Calculated properties

cubic antiperovskite Ca3PbO; DFT (PBEsol); bulk modulus B 57 GPa
ZnSn2GeO4 [Cm], +2.4% biaxial strain in the (100) plane, other dimensions held; MACE-MPA-0 (machine-learned potential); E_strain 7.973 meV per atom; avg. in-plane stress (+ = tension) 2.976 GPa